Calculated properties

compound, system, theory, remark, ΔE for N transfer (film → electrode) [eV]
wurtzite AlN(0001) slab between two MoSi₂(110) contacts held at equal potential, "8 cation planes thick, tetragonal MoSi2 strained to fit the film, abrupt single-domain model, polarized from bottom to top, with one N moved from the film's outermost layer into the electrode at the bottom interface, one per 75 Å², neutral cell", RPBE on r2SCAN+rVV10 geometries, not checked against measurements; an electrode reconstructed, 3.28
Al(111)/w-AlN(0001)/Al(111) capacitor in short circuit, "8 cation planes thick, fcc Al strained to fit the film, abrupt single-domain model, polarized from bottom to top, with one N moved from the film's outermost layer into the electrode at the bottom interface, one per 58 Å², neutral cell", PBEsol with a finer k-mesh on r2SCAN+rVV10 geometries, not checked against measurements; an electrode reconstructed, 1.49